Calculated properties

Q: What does scalar-relativistic MP2 give for the O–Ba pair (neutral atoms, isolated) (vs. Ecm, classical scattering on the repulsive part of V(r), lowest state found) (remark: not checked against measurements)?
A: The momentum-transfer cross section (at 100 eV) is 3.11 Å², the momentum-transfer cross section (at 300 eV) is 1.93 Å², the momentum-transfer cross section (at 1000 eV) is 0.939 Å² and the momentum-transfer cross section (at 3000 eV) is 0.431 Å².

Q: What does B3LYP-D4/C-PCM with no outer waters give for aqueous [Hf(H3SiO4)(OH)5]²⁻ (octahedral, singlet, ligand bound by 1 O, protonated at O ×3; ligand, in any protonation state: silicate)?
A: The bond length from Hf to the ligand's O is 2.126 Å, the shortest bond length from Hf to hydroxide is 2.090 Å and the longest bond length from Hf to hydroxide is 2.155 Å.

Task: estimate the ωB97M-V/SMD//B3LYP-D4 result for F⁻ attack on a GeH2(OH)-SiH3 cluster representing SiGe with Ge–Si bond rupture in aqueous medium (explicit solvation by 3 further H2O, 1 mol dm⁻³ etchant, by an associative mechanism) (remark: this method missed its lab check; ωB97M-V's barriers for Ge and SiGe are far above those from measured etch rates).
Answer: gas-phase electronic part of the Gibbs energy barrier at 25 °C -13.8 kJ/mol, continuum solvation part of the Gibbs energy barrier at 25 °C 93.2 kJ/mol, zero-point part of the Gibbs energy barrier at 25 °C -1.2 kJ/mol, thermal enthalpy part of the Gibbs energy barrier at 25 °C -3.9 kJ/mol and entropic (-TΔS) part of the Gibbs energy barrier at 25 °C 62.1 kJ/mol

Task: estimate the r2SCAN on r2SCAN+rVV10 geometries result for a C atom (bonded to H and 2 N, and to W of the surface) of intact adsorbed imidazole on pristine W(110) (coverage 0.88 × 10¹⁴ cm⁻²).
Answer: Bader charge of C (ground state) 0.31 e, Bader charge of C (with the core hole, counting its charge) -0.48 e and adsorbate's gain of Bader electrons with the core hole (which overstates the charge transfer) 0.77